intermediate of the gas-phase ligand exchange Ni(dmap)2 + AlH3 → NiH(dmap) + AlH2(dmap), singlet, with both the old and the new bonds, off the path; dmap: 1-dimethylamino-2-propoxide
functional: ωB97X-D3(BJ)
remark: spin-contaminated
Ni–N separation for the bond that undergoes scission in the reaction: 1.99 Å
nickel-nitrogen bond order from Mayer analysis for the bond that the reaction breaks: 0.48
Al–H separation for the bond that undergoes scission in the reaction: 1.74 Å
aluminum-hydrogen bond order from Mayer analysis for the bond that the reaction breaks: 0.39
Ni–H distance (bond formed in the reaction): 1.53 Å
Mayer bond order (MBO) of the Ni–H bond created during the reaction: 0.62